{"formula": "Ge5Si2C9", "sg": "Pm", "case": "neutral Ge interstitial, 32-atom cell, from the pure elements", "xc": "DFT (LDA)", "remark": "doubtful: it includes the strain energy of another functional's geometry", "formation enthalpy [eV]": 2.52}
{"formula": "Sc4SeS3", "sg": "Pm-3m", "case": "neutral sulfur monovacancy (V_S), 32-atom cell, μ_i = μ_i(pure element)", "xc": "DFT-HSE06", "remark": "doubtful: it includes the strain energy of another functional's geometry", "formation enthalpy [eV]": 3.86}
{"formula": "NbMoPt14", "sg": "P4/mmm", "case": "neutral platinum monovacancy (V_Pt) (site 3 of 5), 32-atom cell, μ_i = μ_i(pure element)", "xc": "DFT-r2SCAN", "formation enthalpy [eV]": 1.94}
{"formula": "La2YLuO6", "sg": "R3", "case": "neutral lanthanum monovacancy (V_La) (site 1 of 2), 30-atom cell, μ_i = μ_i(pure element)", "xc": "DFT-PBEsol", "formation enthalpy [eV]": 12.11}
{"formula": "Pt3Ag5", "sg": "P4/mmm", "case": "neutral platinum monovacancy (V_Pt) (next to 4 Ag and 8 Pt), 32-atom supercell, Pt-rich conditions", "xc": "DFT (LDA)", "remark": "doubtful: it includes the strain energy of another functional's geometry", "formation enthalpy [eV]": 1.52}
{"formula": "In2Ga2SnO8", "sg": "C2/m", "case": "neutral oxygen monovacancy (V_O) (next to 3 Ga and 1 In), 39-atom cell, μ_i = μ_i(pure element)", "xc": "DFT-PBEsol", "formation enthalpy [eV]": 3.86}
{"formula": "C49 TiSi2", "sg": "Cmcm", "case": "neutral Ti vacancy, 30-atom cell, Ti-rich", "xc": "DFT-r2SCAN", "formation enthalpy [eV]": 3.03}
{"formula": "dolomite-type CaB2SnO6", "case": "neutral calcium monovacancy (V_Ca), 40-atom cell, μ_i = μ_i(pure element)", "xc": "DFT (LDA)", "remark": "doubtful: it includes the strain energy of another functional's geometry", "formation enthalpy [eV]": 12.02}
{"formula": "TiPd3Zn2", "sg": "P4/mmm", "case": "neutral titanium-on-zinc antisite (Ti_Zn), 24-atom cell, μ_i = μ_i(pure element)", "xc": "MACE-MPA-0 (machine-learned potential)", "formation enthalpy [eV]": 0.17}
{"formula": "SrMgCu10", "sg": "Pmmm", "case": "neutral Cu interstitial, 24-atom cell, from the pure elements", "xc": "DFT-r2SCAN", "remark": "doubtful: a reported test of magnetic order or of stability may not show what is said of it", "formation enthalpy [eV]": 0.19}
{"formula": "NbCo3Ni3Al", "sg": "Amm2", "case": "neutral cobalt monovacancy (V_Co) (site 2 of 2), 32-atom cell, μ_i = μ_i(pure element)", "xc": "DFT-PBEsol", "formation enthalpy [eV]": 1.63}
{"formula": "Ba2Au3Sn4Ge", "sg": "P-4m2", "case": "neutral barium monovacancy (V_Ba), 30-atom cell, μ_i = μ_i(pure element)", "xc": "r2SCAN+D3(BJ)+SOC", "remark": "doubtful: it includes the strain energy of another functional's geometry", "formation enthalpy [eV]": 4.03}